First-principles data

Crystal & Space group & System & Theory & Remark & Result & observed \\
\hline
HP-bismuth(III) oxide & P31c, #159 & +1.6% (0001) biaxial strain & DFT-r2SCAN & - & unit-cell parameter a 7.928 Å; c-axis lattice parameter 6.075 Å; crystallographic density D$_x$ 9.360 g/cm3; mean nearest-neighbour distance 2.119 Å; shortest O–neighbor distance in the first coordination shell 2.114 Å; maximum distance from O to its first-shell neighbors 2.402 Å & unstrained Bi2O3 (α (bismite), P21/c): density 9.371 g/cm³ (X-ray) \\
BaPt2Ni & R-3m & - & MACE-MPA-0 (machine-learned potential) & - & frequency of the lowest Γ-point optical mode (negative values denote imaginary frequencies) 37.63 cm^-1 & - \\
trigonal AlIn$_2$N$_3$ & P3m1, #156 & biaxially strained by -3% in the (0001) plane, cell otherwise fixed & DFT-r2SCAN & - & mean nearest-neighbour distance 1.983 Å; shortest N–neighbor distance in the first coordination shell 1.832 Å; maximum distance from N to its first-shell neighbors 2.153 Å & - \\
hexagonal C$_2$MgSbV$_4$ & P$\bar{6}$m2, #187 & - & DFT-HSE06 & doubtful: it includes the strain energy of another functional's geometry & ΔH$_f$ -0.34 eV atom⁻¹ & - \\
rhombohedral As$_2$Ba$_2$O$_8$Sr & R$\bar{3}$m, #166 & - & DFT-PBEsol & - & hole effective mass (harmonic mean over directions) 2.485 m₀; G$_{VRH}$ 36.34 GPa; E$_{VRH}$ 94.79 GPa; elastic tensor component C$_{11}$ 118.9 GPa; elastic tensor component C$_{12}$ 53.51 GPa; elastic tensor component C$_{13}$ 54.55 GPa & - \\
cubic Ag$_4$In$_4$Ti$_3$Zr & P$\bar{4}$3m, #215 & - & PET-MAD-S 1.6 (machine-learned potential) & - & ΔH$_f$ 0.07 eV atom⁻¹ & - \\
KLiF2 & R-3m & - & DFT-r2SCAN & - & average high-frequency dielectric constant 1.673; mean long-wavelength refractive index 1.294; refractive index difference n$_e$ − n$_o$ -0.017 & - \\
K2InCl5 & C2 & - & mBEEF & - & effective mass of electrons 0.75 m₀ & - \\
W3V & Fm-3m & - & revTPSS & - & DOS within ~0.4 eV of E$_F$ 0.450 states/eV per atom & - \\
rhombohedral NiPt & R$\bar{3}$m, #166 & - & CHGNet 0.3.0 (machine-learned potential) & - & volume per atom 13.5 Å3/atom & - \\
HfMnAu4 & P4/mmm & at 4 GPa & MS-B86bl & - & DOS within ~0.2 eV of E$_F$ 0.355 states/eV per atom; spin polarization ratio near the Fermi energy 19.47 %; maximum local spin moment 4.097 μ_B & - \\
orthorhombic CdCs$_2$Te$_2$ & Ibam, #72 & - & DFT-r2SCAN & doubtful & hole effective mass (harmonic mean over directions) 1.457 m₀ & - \\